DFT results

tetragonal Al$_{4}$Ni$_{12}$C (P4/mmm, No. 123) / DFT-PBE / maximum local spin moment 0.140 μB
rhombohedral SnTiMn$_{2}$O$_{6}$ (R3, No. 146), on the lattice of Mn2ZrSnO6 / LDA+U / maximum local spin moment 4.568 μB
GdCuInO4 (I4mm), at 4 GPa / DFT-PBEsol / maximum local spin moment 6.769 μB
tetragonal PtMn$_{3}$F$_{8}$ (P-42m, No. 111) / DFT (r2SCAN) / maximum local spin moment 4.594 μB
Cr3PdSi6 (C2/m) / DFT-PBE / maximum local spin moment 1.620 μB
tetragonal MnBa$_{2}$Ge$_{2}$O$_{8}$ (P4bm, No. 100) / PBE+U / maximum local spin moment 2.920 μB
trigonal NbMnYO$_{6}$ (P312, No. 149) / PBE+U / maximum local spin moment 3.060 μB
tetragonal ordered MnSe$_{0.5}$Te$_{0.5}$ (P-4m2, No. 115), on the lattice of Cd2SeTe / DFT-PBE / maximum local spin moment 4.297 μB